Computed values

When an isolated neutral Ga–As atom pair (lowest-energy state found, with respect to the isolated atoms) is calculated with scalar-relativistic MP2 (remark: not checked against measurements), the interaction energy (2 Å apart) is -0.903 eV and the interaction energy (2.2 Å apart) is -1.535 eV.
When an isolated neutral Re–Au atom pair (lowest-energy state found, with respect to the isolated atoms) is calculated with scalar-relativistic r2SCAN (remark: not checked against measurements), the interaction energy (0.45 Å apart) is 7782.3 eV, the interaction energy (0.5 Å apart) is 5438.6 eV, the interaction energy (0.6 Å apart) is 2776.1 eV, the interaction energy (0.7 Å apart) is 1532.5 eV, the interaction energy (0.8 Å apart) is 882.5 eV and the interaction energy (0.9 Å apart) is 523.6 eV.
We ran scalar-relativistic PBE0 on an isolated neutral Rb–Tl atom pair (lowest-energy state found, with respect to the isolated atoms) (remark: not checked against measurements) and found that its interaction energy (0.8 Å apart) is 686.5 eV, its interaction energy (0.9 Å apart) is 424.7 eV and its interaction energy (1 Å apart) is 268.8 eV.
When an isolated neutral Ga–Tc atom pair (lowest-energy state found, with respect to the isolated atoms) is calculated with scalar-relativistic r2SCAN (remark: not checked against measurements; r2SCAN's free Tc atom has a configuration that isn't the lowest in CCSD(T)), the interaction energy (1 Å apart) is 141.3 eV, the interaction energy (1.1 Å apart) is 90.10 eV, the interaction energy (1.2 Å apart) is 57.83 eV, the interaction energy (1.3 Å apart) is 37.19 eV, the interaction energy (1.4 Å apart) is 23.37 eV and the interaction energy (1.5 Å apart) is 14.36 eV.
We ran scalar-relativistic Hartree-Fock on an isolated neutral Be–C atom pair (lowest-energy state found, with respect to the isolated atoms) (remark: not checked against measurements) and found that its interaction energy (0.25 Å apart) is 428.9 eV, its interaction energy (0.3 Å apart) is 286.9 eV, its interaction energy (0.35 Å apart) is 198.8 eV, its interaction energy (0.4 Å apart) is 142.4 eV, its interaction energy (0.45 Å apart) is 105.3 eV and its interaction energy (0.5 Å apart) is 80.30 eV.
When an isolated pair of neutral N and Y atoms (lowest electronic state found, relative to the separate atoms) is calculated with scalar-relativistic PBE0 (remark: not checked against measurements), the interaction energy (0.45 Å apart) is 792.4 eV, the interaction energy (0.5 Å apart) is 589.3 eV, the interaction energy (0.6 Å apart) is 343.1 eV, the interaction energy (0.7 Å apart) is 202.7 eV, the interaction energy (0.8 Å apart) is 118.0 eV and the interaction energy (0.9 Å apart) is 67.33 eV.
We ran scalar-relativistic LDA on an isolated pair of neutral I and Hg atoms (lowest electronic state found, relative to the separate atoms) (remark: not checked against measurements) and found that its interaction energy (1.5 Å apart) is 40.31 eV, its interaction energy (1.6 Å apart) is 26.20 eV, its interaction energy (1.8 Å apart) is 10.52 eV, its interaction energy (2 Å apart) is 3.505 eV, its interaction energy (2.2 Å apart) is 0.462 eV and its interaction energy (2.4 Å apart) is -0.737 eV.
When an isolated neutral Cu–Rb atom pair (lowest-energy state found, with respect to the isolated atoms) is calculated with scalar-relativistic MP2 (remark: not checked against measurements), the interaction energy (0.35 Å apart) is 4719.0 eV, the interaction energy (0.4 Å apart) is 3282.2 eV, the interaction energy (0.45 Å apart) is 2359.1 eV, the interaction energy (0.5 Å apart) is 1719.2 eV, the interaction energy (0.6 Å apart) is 970.8 eV and the interaction energy (0.7 Å apart) is 548.9 eV.